Calculated properties

Task: estimate the ωB97M-V//ωB97X-D3(BJ) result for the gas-phase dissociation CF3CF=CHF⁻ → CF3CFCH + F⁻ (parent molecule: (Z)-1,2,3,3,3-pentafluoropropene) (remark: not checked against measurements; the ion is twisted about the double bond; the ion is at best metastable).
Answer: energy of dissociation at 0 K 1.90 eV

Task: estimate the ωB97M-V//ωB97X-D3(BJ) result for ZnH₂⁺ → ZnH⁺ + H (gas phase) (remark: not checked against measurements).
Answer: energy of dissociation at 0 K 0.57 eV

Task: estimate the ωB97M-V//ωB97X-D3(BJ) result for the gas-phase dissociation BuPO3H2⁻ → CH3CHCH2CH2P(O)(OH)2 + H⁻ (parent molecule: butylphosphonic acid) (remark: not checked against measurements; more diffuse functions might bind the anion more; the ion is at best metastable).
Answer: energy of dissociation at 0 K 3.01 eV

Task: estimate the ωB97M-V//ωB97X-D3(BJ) result for the gas-phase dissociation InClI2⁻ → InI2 + Cl⁻ (remark: not checked against measurements).
Answer: energy of dissociation at 0 K 2.49 eV

Task: estimate the ωB97M-V//ωB97X-D3(BJ) result for the gas-phase dissociation InCl(NH3)⁻ (in loosely held pieces) → In(NH3)⁻ (as loosely held pieces) + Cl (remark: not checked against measurements).
Answer: energy of dissociation at 0 K 4.64 eV

Task: estimate the ωB97M-V//ωB97X-D3(BJ) result for F atom loss from gas-phase GeH₃F⁻ to give GeH₃⁻ (remark: not checked against measurements; the ion is at best metastable).
Answer: energy of dissociation at 0 K 3.28 eV

Task: estimate the ωB97M-V//ωB97X-D3(BJ) result for gas-phase cleavage of HfCl(NH₂)⁺ into HfCl and NH₂ with charge retention on NH₂ (remark: not checked against measurements).
Answer: energy of dissociation at 0 K 8.66 eV

Task: estimate the ωB97M-V//ωB97X-D3(BJ) result for the gas-phase dissociation Htfac⁻ → tfac⁻ + H (parent molecule: trifluoroacetylacetone (enol), tfac: the neutral radical of the trifluoroacetylacetonato ligand) (remark: not checked against measurements).
Answer: energy of dissociation at 0 K 1.40 eV

Q: What does ωB97M-V//ωB97X-D3(BJ) give for the gas-phase dissociation SiCl2(py)⁻ → SiCl(py)⁻ + Cl (py: pyridine) (remark: not checked against measurements; spin-contaminated)?
A: The energy of dissociation at 0 K is 4.57 eV.

Q: What does ωB97M-V//ωB97X-D3(BJ) give for the gas-phase dissociation CrO2(NH2)2⁻ → CrO2(NH2)⁻ + NH2 (remark: not checked against measurements; unsure, as CCSD(T) disagrees; the double hybrid and the other functionals disagree)?
A: The energy of dissociation at 0 K is 2.48 eV.

Q: What does ωB97M-V//ωB97X-D3(BJ) give for the gas-phase dissociation HfCl3(NEtMe)⁻ → HfCl3⁻ + NEtMe (remark: not checked against measurements)?
A: The energy of dissociation at 0 K is 3.48 eV.

Q: What does ωB97M-V//ωB97X-D3(BJ) give for the gas-phase dissociation SbMe2(SMe)⁻ → SbMe(SMe)⁻ + CH3 (remark: not checked against measurements)?
A: The energy of dissociation at 0 K is 1.15 eV.

Q: What does ωB97M-V//ωB97X-D3(BJ) give for the gas-phase dissociation CH2NMe2⁺ → MeN=CH2 + CH3⁺ (parent molecule: dimethylaminomethyl radical) (remark: not checked against measurements)?
A: The energy of dissociation at 0 K is 5.10 eV.

Q: What does ωB97M-V//ωB97X-D3(BJ) give for the gas-phase dissociation Si(NMe2)2(NEtMe)⁺ → Si(NMe2)2⁺ + NEtMe (remark: not checked against measurements)?
A: The energy of dissociation at 0 K is 4.68 eV.

Q: What does ωB97M-V//ωB97X-D3(BJ) give for the gas-phase dissociation GaHMe2⁻ → GaHMe⁻ + CH3 (remark: not checked against measurements; the ion is at best metastable)?
A: The energy of dissociation at 0 K is 2.10 eV.

Task: estimate the ωB97M-V//ωB97X-D3(BJ) result for anion dissociation (RuH(CO)⁻ → Ru(CO) + H⁻, gas phase) (remark: not checked against measurements; a ground state's spin is unsure).
Answer: energy of dissociation at 0 K 3.04 eV

Task: estimate the ωB97M-V//ωB97X-D3(BJ) result for O₂CH elimination from gaseous Mo(O₂CH)₃⁺ yielding Mo(O₂CH)₂⁺ (remark: not checked against measurements).
Answer: energy of dissociation at 0 K 4.05 eV

Q: What does ωB97M-V//ωB97X-D3(BJ) give for the gas-phase dissociation LaCl2(NHMe)⁻ → LaCl2 + NHMe⁻ (remark: not checked against measurements)?
A: The energy of dissociation at 0 K is 4.43 eV.

Task: estimate the ωB97M-V//ωB97X-D3(BJ) result for gas-phase cleavage of W(CO)₅(NH₃)⁺ into W(CO)₄(NH₃) and CO with charge retention on CO (remark: not checked against measurements; far from the other functionals).
Answer: energy of dissociation at 0 K 8.77 eV

Task: estimate the ωB97M-V//ωB97X-D3(BJ) result for the reaction BCl₂⁺(g) → BCl(g) + Cl⁺(g) (remark: not checked against measurements).
Answer: energy of dissociation at 0 K 9.16 eV

Q: What does ωB97M-V//ωB97X-D3(BJ) give for the breakup of the free ZnCl(OH)⁻ ion into separated ZnCl and OH⁻ fragments (remark: not checked against measurements)?
A: The energy of dissociation at 0 K is 3.09 eV.

Task: estimate the ωB97M-V//ωB97X-D3(BJ) result for anion dissociation (ScCl₃(AsH₃)⁻ → ScCl₂(AsH₃) + Cl⁻, gas phase) (remark: not checked against measurements; unsure, as CCSD(T) disagrees).
Answer: energy of dissociation at 0 K 2.81 eV

Task: estimate the ωB97M-V//ωB97X-D3(BJ) result for the gas-phase dissociation tBu-amd⁻ → (CH3)2CNC(CH3)NC(CH3)3⁻ + CH3 (parent molecule: the neutral radical of the N,N'-di-tert-butylacetamidinato ligand) (remark: not checked against measurements).
Answer: energy of dissociation at 0 K 2.97 eV

Q: What does ωB97M-V//ωB97X-D3(BJ) give for S(O)H₂⁺ → H₂S⁺ + O (gas phase) (remark: not checked against measurements)?
A: The energy of dissociation at 0 K is 3.15 eV.

Task: estimate the ωB97M-V//ωB97X-D3(BJ) result for the gas-phase dissociation GeEtCl2⁻ → GeEtCl⁻ + Cl (remark: not checked against measurements).
Answer: energy of dissociation at 0 K 4.50 eV

Task: estimate the ωB97M-V//ωB97X-D3(BJ) result for the breakup of the free Ge(OH)₂⁻ ion into separated Ge(OH) and OH⁻ fragments (remark: not checked against measurements).
Answer: energy of dissociation at 0 K 2.85 eV

Q: What does ωB97M-V//ωB97X-D3(BJ) give for the gas-phase dissociation EtPO3H2⁺ → CH3CH2P(O)OH⁺ + OH (parent molecule: ethylphosphonic acid) (remark: not checked against measurements)?
A: The energy of dissociation at 0 K is 2.38 eV.

Task: estimate the ωB97M-V//ωB97X-D3(BJ) result for the gas-phase dissociation Si(CH2SiMe3)Cl3⁺ → Si(CH2SiMe3)Cl2 + Cl⁺ (remark: not checked against measurements).
Answer: energy of dissociation at 0 K 8.39 eV

Q: What does ωB97M-V//ωB97X-D3(BJ) give for gas-phase OH elimination from CrO₂(OH)⁻ yielding CrO₂⁻ (remark: not checked against measurements; unsure, as CCSD(T) disagrees; the double hybrid and the other functionals disagree)?
A: The energy of dissociation at 0 K is 4.14 eV.

Q: What does ωB97M-V//ωB97X-D3(BJ) give for the Sn(OH)⁺ + O dissociation channel of the isolated, rearranged SnO(OH)⁺ ion (remark: not checked against measurements)?
A: The energy of dissociation at 0 K is 1.48 eV.

Task: estimate the ωB97M-V//ωB97X-D3(BJ) result for CrOF₃⁺ → CrOF₂⁺ + F (gas phase) (remark: not checked against measurements; the double hybrid and the other functionals disagree; unsure, as CCSD(T) disagrees).
Answer: energy of dissociation at 0 K 3.20 eV

Q: What does ωB97M-V//ωB97X-D3(BJ) give for the reaction LaCl₂(NCO)⁺(g) → LaCl(NCO)(g) + Cl⁺(g) (remark: not checked against measurements)?
A: The energy of dissociation at 0 K is 8.50 eV.